Simulation summary

crystal; case; functional; remark; log₁₀ P (gas pressure P in bar) at 25 °C; log₁₀ P (gas pressure P in bar) at 100 °C; log₁₀ P (gas pressure P in bar) at 400 °C
an extra N atom in amorphous Ir45Ta55; mean over cells, most stable site half filled in equilibrium with ideal N2 gas; DFT-r2SCAN; "not checked against measurements; a learned potential made the glass"; -79.4; -61.6; -30.2
added oxygen atom in amorphous Cu50Zr50; mean over cells, most stable site half filled in equilibrium with ideal triplet O2 gas; RPBE on rescaled r²SCAN geometries; "not checked against measurements; a site's energy may be too low, if the glass itself settled; a most stable site has a host atom moved to another place, and a lower one may have been missed; a learned potential made the glass"; -158.1; -124.5; -65.1
added oxygen atom in amorphous TaB2; mean over cells, most stable site half filled in equilibrium with ideal triplet O2 gas; PBEsol on rescaled r²SCAN geometries; "not checked against measurements; a most stable site has a host atom moved to another place, and a lower one may have been missed; a learned potential made the glass"; -71.7; -55.3; -26.3